Simulation summary

1. a-InGaZnO₄ cooled at a rate of 3 × 10¹² K/s, Ga atom (bonded to 4 O; to 5 O without the defect; 3.67 Å from the defect) at interstitial H (charge -1; as a hydroxyl; nearest metals Ga at 2.4 Å, In at 2.5 Å, Zn at 2.6 Å, In at 2.6 Å and Ga at 3.5 Å): r2SCAN meta-GGA (remark: such values missed their lab check; a learned potential made the glass; metals trap two of the electrons, and in HSE06 such forms are almost never as stable as charge +1; includes a lasting rearrangement of the glass) ⁷¹Ga quadrupole coupling constant (C_Q) 21.9 MHz, quadrupole asymmetry parameter η 0.44
2. AlN (P63mc), cleavage on the (01-12) plane, wurtzite structure, a corrugated cut whose sides interlock by 0.61 Å, with N outermost on both sides: r²SCAN+rVV10 on r²SCAN geometries (remark: not checked against measurements; may depend on the slab's thickness; this cut was chosen for its relaxed work, and a flat one may break fewer bonds) unrelaxed cleavage energy (total for both faces) 9.49 J/m^2
3. trimethylsilylated α-cristobalite SiO₂(101) (2.4 OSiMe3/nm², 2.4 OH/nm²), C atom (in C5H8O2; bonded to H and 2 C) of reacted acetylacetone (enol) (turned into C6H11O2 (with CH3 from the slab, on Si)), surface coverage 0.61 nm⁻²: r²SCAN ΔSCF on r²SCAN+rVV10 geometries (remark: not checked against measurements; one of several forms of this termination; other products may be lower) shift in carbon 1s binding energy from that of carbon bonded to hydrogen and 2 carbon atoms in acetylacetone vapour -1.75 eV, initial-state part of the C 1s shift (relative to C bonded to H and 2 C in gaseous Hacac) -0.72 eV, final-state (screening) part of the C 1s shift (relative to C bonded to H and 2 C in gaseous Hacac) -1.03 eV
4. SiF₂ on Si/Ti-terminated Ti₅Si₃(0001): rev-vdW-DF2 (remark: this method missed its lab check on binding energies; the program warned about an electronic state) ΔG_ads (harmonic approximation, 200 °C, 10 Pa) -1.35 eV, ΔG_ads (harmonic approximation, 300 °C, 10 Pa) -1.08 eV, ΔG_ads (harmonic approximation, 400 °C, 10 Pa) -0.82 eV